Computed values

Compound; Space group; System; Theory; Remark; Result
V_Si near the Si4O5N2/Si(001) interface; -; 5.0 Å into the Si from interface 2, at a site bonded to 4 Si; HSE; "one site in one model; one charge is only metastable; the defect moves or rebonds away from this site; the carrier is trapped on other atoms nearby; this method missed its lab check; includes rebonding"; "vertical charge transition level above the Si VBM (charge -2 → -1) 1.18 eV; 1D configuration coordinate offset ΔQ, charge states -1/-2 4.8 amu^½ Å"
neodymium-doped wurtzite GaN (4.17% of cation sites); -; stress-free, one quasi-random Ga46Nd2N48 cell; GGA-PBEsol; not checked against measurements; "a-axis length 3.212 Å; c-axis lattice constant 5.221 Å"
a-SiO2 in the dried state (surface concentration of free OH: 1.4/nm²) with Si sites that are strained and exposed; -; reaction MoOCl4 → MoOCl4* (with its Mo=O added across a bond of the surface's Si, which opens), 1.45 nm² cell; optB88-vdW//r2SCAN+rVV10; "not checked against measurements; one patch of a glass that a learned potential made; the slab has a lower form"; reaction energy from the separated reactants to the adsorbed products -1.63 eV
Sn3Ba; No. 194; r2SCAN structure; r2SCAN + Boltzmann transport with a constant mean free path; not checked against measurements; "orbital contribution to the transverse MR ratio (3-axis avg., B·λ = 100 T·nm) 3.0 %; orbital contribution to the transverse MR ratio (3-axis avg., B·λ = 1000 T·nm) 58 %; orbital LMR at B × MFP = 100 T nm (mean of three axes) 1.5 %; orbital LMR at B × MFP = 1000 T nm (mean of three axes) 23 %"
isolated slab with 6 metal-atom layers built from bulk P42/nmc HfO2 in the (110) orientation; -; indexed on a 3.6 × 3.6 × 5.2 Å cell, with 2 × (O replaced by NH) on each face per 26 Å² cell; r2SCAN+rVV10; "not checked against measurements; it may have no barrier to the lower form; sensitive to the arrangement of H; only metastable; the k-mesh can miss a band edge"; "ionisation energy I (mean of top and bottom faces) 4.64 eV; EA (average of both surfaces) 1.85 eV; calculated VBM–CBM gap (counting any surface states) 2.79 eV"
CoCp(CO)2 adsorbed on bare Si0.5Ge0.5(100), with buckled dimers (p(2×2)); -; coverage 0.82 per nm², intact; rev-vdW-DF2//r2SCAN+rVV10; "the same calculation in r2SCAN+rVV10 missed its lab check; partly dissociated, with a bond stretched by over 18%; one random arrangement of the alloy"; Ead (negative values indicate attraction to the surface) -1.35 eV
amorphous InGaZnO4 of low density (5.24 g/cm³); -; "Ga atom (bonded to 4 O; to 5 O without the defect; 2.81 Å from the defect) at interstitial H (charge -1; as H on metal; nearest metals Ga at 1.5 Å, Zn at 2.7 Å, Ga at 2.8 Å, Ga at 3.0 Å and In at 3.0 Å)"; HSE06 on r2SCAN geometries; "such values missed their lab check; a learned potential made the glass; usually not the lowest form at this charge"; ⁷¹Ga quadrupolar coupling constant C_Q 23.5 MHz
the reaction RuCl2(CO)3* → RuCl(CO)3* + Cl* on Al-terminated RuAl(100); -; -; rev-vdW-DF2; "this method missed its lab check; it probably has a faster way to split; no saddle, as the path falls straight to the products"; "barrier along the proposed path, relative to the adsorbed reactant 0.17 eV; E_max(proposed path) − E(gas-phase reactant) -4.29 eV"
bare Ru(0001) substrate; -; ordered monolayer of the thiol C11H25NS (R-SH → RS* + ½ H2, R = 11-aminoundecyl), 4.54 molecules per nm², 2 per cell; rev-vdW-DF2; this kind of calculation missed its lab check; molecular layer thickness, taken as the vertical distance from the uncoated surface's top atom to the layer's top atom, H not counted 14.0 Å
*BH3 + *F → *BH2 + *HF on Ir(111); -; -; RPBE//rev-vdW-DF2; not checked against measurements; energy of reaction with all species adsorbed separately -0.12 eV
adsorbate-free Cu(111); -; "surface Cu atom (bonded to 9 Cu, and to F of the adsorbate; 0.1 Å above the adsorbate-free surface's top heavy atom; one of 2 alike) beside intact adsorbed AlF3, coverage 1.14 per nm²"; r2SCAN+rVV10; -; "min. Cu-Cu bond distance 2.51 Å; longest Cu-Cu bond distance 2.56 Å; Cu(surface)-F(adsorbate) bond distance 2.28 Å"
isolated In⁰–Tl⁰ atom pair; -; lowest electronic state found, relative to the separate atoms; scalar-relativistic LDA; not checked against measurements; "interatomic potential at 0.9 Å 521.7 eV; interatomic potential at 1 Å 332.3 eV; interatomic potential at 1.1 Å 216.2 eV"